Computed values

Compound & Space group & Method & Result \\
\hline
YAlTiO$_5$ & Pbam, #55 & r2SCAN shifted to the HSE06 gap & long-wavelength limit of the optical refractive index n$_∞$ 1.99; ion-clamped dielectric constant 3.95; refractive index at a wavelength of 589 nm 2.03; birefringence in the long-wavelength limit 0.050; birefringence at a wavelength of 589 nm 0.057; ν$_d$ 38 \\
LuCu$_2$Si$_2$ & I4/mmm, #139 & DFT (r2SCAN) & mean Lu Bader volume 14.3 Å^3; mean Cu Bader volume 13.6 Å^3; mean Si Bader volume 16.9 Å^3 \\
Na$_3$MnSb$_2$Se$_6$ & C2/m, #12 & DFT (r2SCAN) & Drude plasma frequency 1.80 eV; root mean square (RMS) electron velocity on the Fermi surface 2.55 ×10⁵ m/s; product of resistivity and mean free path 41.5 ×10⁻¹⁶ Ω m²; ω$_p$,min 1.03 eV; maximum Drude plasma frequency 2.08 eV; ρ × λ (best axis) 31.8 ×10⁻¹⁶ Ω m² \\
Sr$_2$AuP & Fm-3m, #225 & r2SCAN+rVV10 & calculated bandgap energy 0.80 eV \\